DFT results

According to r2SCAN, a P substitutional on N in sinoite (disilicon dinitride oxide) has an unpaired-electron count n_unp at a net charge of +1 of 1, an unpaired-electron count n_unp at a net charge of 0 of 0.0, an unpaired-electron count n_unp at a net charge of -2 of 0.0 and a local magnetic moment on the P atom in charge state +1, within its PAW sphere of 0.37 μB.
At the ωB97X-D3(BJ) level, gaseous Co(SiH3)(CO)3 (name: tricarbonyl(silyl)cobalt) shows a q_Hirshfeld(Co) of -0.11 e, a Hirshfeld charge of the silyl group of 0.13 e, a lowest net charge of one carbonyl ligand from Hirshfeld population analysis of -0.03 e and a most positive carbonyl ligand charge (Hirshfeld) of 0.03 e.
At the HSE06-D3(BJ)//r2SCAN+rVV10 level, the reaction C (second layer) + Si (top layer) → C (top layer) + Si (second layer) (direct exchange between the top two layers; the two bonded atoms swap places directly, with no adatom or vacancy to help) on H-covered Si(001)-2×1, strained by +1.5% in its plane (2.44 nm² cell) (remark: not checked against measurements) shows an energy change of the reaction of -0.61 eV.
At the r2SCAN+rVV10 level, the etch step HF(g) → F (on 1 Zr) + H (on 1 O) (HF splitting its H-F bond, starting over Zr and O) on bare monoclinic ZrO2(001) slab (1.07 nm² surface cell) (remark: not checked against measurements; the surface is metastable, as it has a lower form) shows a reaction energy from separated reactants to product of -2.99 eV.
At the PBE0-D3(BJ) level, the gas-phase reaction Rh(tfac)3 + H2 → RhH(tfac)2 + Htfac (tfac: trifluoroacetylacetonato) (remark: not checked against measurements) shows a reaction enthalpy at 298 K of 57.1 kJ/mol and an entropy of reaction at 298 K and 1 bar of 87 J/(mol K).
According to HSE06, missing N atom near the interface of a SiO2 film on GaN(1-100) (d = 3.4 Å from interface 2 into GaN, NN: 4 Ga) (remark: one site in one model; this method missed its lab check) has an E(+3/+1) − EV, with EV of GaN of 0.56 eV, an EC − Et (+3/+1, GaN) of 2.65 eV, a thermodynamic transition level ε(+3/+1) relative to the valence band maximum of amorphous SiO2 of 1.83 eV, a (+3/+1) charge transition level below the CBM of amorphous SiO2 of 5.64 eV, an E(+1/0) − EV, with EV of GaN of 2.94 eV and an EC − Et (+1/0, GaN) of 0.27 eV.
At the HSE06 on r2SCAN geometries level, an O atom (bonded to 1 In and 3 Zn; 2.56 Å from the defect) at an O vacancy (charge +2; the missing O was bonded to 3 In and 1 Zn; nearest metals In at 2.2 Å, Zn at 2.3 Å, In at 2.4 Å, In at 2.6 Å and Ga at 3.1 Å) in amorphous InGaZnO4 (remark: such values missed their lab check; a learned potential made the glass) shows a ¹⁷O quadrupolar coupling constant C_Q of -2.31 MHz.
According to r2SCAN-D4//ωB97X-D3(BJ), the O-loss channel forming SF2⁻ in DEA to gaseous SOF2 (remark: not checked against measurements) has a reaction threshold energy from thermochemistry at 0 K of 4.06 eV.
According to PBEsol on r2SCAN+rVV10 geometries, rutile TiO2 with 1 Ti replaced by Si in a supercell of 8 formula units ((110) thin film strained to match RuO2 in plane, space group P1, a ≤ b in the ideal rutile setting) (remark: this method missed its lab check; for one orientation of the dopants) has an aa component of the electronic dielectric tensor of 7.01, an ε∞ along b of 7.03 and an optical-frequency dielectric constant for E ∥ c of 7.84.
At the PBEsol ΔSCF on r2SCAN+rVV10 geometries level, an O atom (in C6H15O3Si; bonded to C and Si, and to Ir of the surface) of reacted Si(OEt)4 (split into C6H15O3Si (on Ir and O) and C2H5O (on Ir)) on Ir(111), with a quarter layer of O in fcc hollows (2×2) (coverage 0.98 per nm²) (remark: its lab check passed, but had no case like this; other products may be lower) shows an O 1s binding energy (referenced to the Fermi level, calibrated to one measured line) of 531.97 eV.
According to binary-encounter-Bethe (BEB) theory on Hartree-Fock orbitals with an ωB97M-V threshold, gaseous Mo(acac) (name: (acetylacetonato)molybdenum) (remark: not checked against measurements; Hartree-Fock's electronic state may differ from DFT's; a ground state's spin is unsure) has a total cross section for ionization by electron impact at 8 eV of 0.946 Å², a total cross section for ionization by electron impact at 10 eV of 1.67 Å², a total cross section for ionization by electron impact at 12 eV of 2.67 Å², a total cross section for ionization by electron impact at 15 eV of 4.28 Å², a total cross section for ionization by electron impact at 20 eV of 7.75 Å² and a total cross section for ionization by electron impact at 30 eV of 13.1 Å².
At the B2GP-PLYP-D3(BJ)//ωB97X-D3(BJ) level, the gas-phase ion-pair formation e⁻ + SiMeI3 → SiMeI2⁺ + I⁻ + e⁻ (remark: not checked against measurements) shows a reaction threshold energy from thermochemistry at 0 K of 7.03 eV.
According to r2SCAN, the 12 non-hydroxyl O atoms (those within 4 Å of the defect) at interstitial H (charge +1; as a hydroxyl; nearest metals In at 2.5 Å, In at 2.7 Å, In at 2.7 Å, Ga at 2.8 Å and Ga at 2.9 Å) in amorphous In-Ga mixed oxide with a molar In-to-Ga ratio of 3:1 (remark: not checked against measurements; a learned potential made the glass; includes a lasting rearrangement of the glass; without the cell's charged background, about 0.2 eV higher per unit of positive charge) has an average initial-state O 1s core-level binding energy shift relative to the same atoms in the defect-free structure of 0.08 eV.
According to transition-state theory on r2SCAN+rVV10, the reaction [C6H4N3]* + MoO2Cl2 → Cl* + [C6H4N3]MoO2Cl at a full inhibitor layer of benzotriazole (bound by benzotriazole + OH* → C6H4N3* + H2O; 2.1 per nm²), less one molecule per cell, on amorphous SiO2 surface bearing 4.1 OH groups per nm² (1.45 nm² surface unit cell, gas-phase pressure of 10 Pa) (remark: not checked against measurements; an unconfirmed saddle; one patch of a glass that a learned potential made; the reference layer relaxed to a lower form; the slab has a lower form; with estimated vibrations) has a log10 of the pre-exponential factor for the reaction from the adsorbed state in s⁻¹ at 400 °C of 13.2 and a lg(k/s⁻¹) for the reaction starting from the adsorbed state, 400 °C of 1.2.
At the transition-state theory on r2SCAN+rVV10 level, the reaction O-[C6H11]* + MoCl5 → O-MoCl4* + [C6H11]Cl at a full inhibitor layer of 3-hexyne (bound by hexyne + H* → C6H11*; 2.7 per nm²), less one molecule per cell, on amorphous MoO3 slab with a surface OH density of 4.1 per nm², modeling the native oxide on molybdenum (1.46 nm² surface unit cell, gas-phase pressure of 10 Pa) (remark: not checked against measurements; a structure isn't fully relaxed; from a constrained structure, not a true saddle; one patch of a glass that a learned potential made; with estimated vibrations) shows a log10 of the site-normalized net reaction rate in s⁻¹ at 250 °C, with competing channels neglected of -14.2, a log10 of the site-normalized net reaction rate in s⁻¹ at 400 °C, with competing channels neglected of -11.4 and a log10 of the site-normalized net reaction rate in s⁻¹ at 550 °C, with competing channels neglected of -9.6.
At the transition-state theory with Eckart tunneling on r2SCAN-D4//ωB97X-D3(BJ) level, the gas-phase abstraction Cu(iPr-amd) + OH → Cu(CH3CH(CH2)NC(CH3)NCH(CH3)CH3) + H2O (iPr-amd: N,N'-diisopropylacetamidinate) (remark: not checked against measurements; in ωB97M-V at 300 °C it's limited by collisions, so only an upper bound; overstated, as the saddle lies below the reactants; the pair may be trapped as a complex) shows a log10 k at 100 °C (high-pressure limit, k in cm³ molecule⁻¹ s⁻¹) of -9.3, a log10 k at 200 °C (high-pressure limit, k in cm³ molecule⁻¹ s⁻¹) of -9.2, a log10 k at 300 °C (high-pressure limit, k in cm³ molecule⁻¹ s⁻¹) of -9.2 and a log10 k at 400 °C (high-pressure limit, k in cm³ molecule⁻¹ s⁻¹) of -9.1.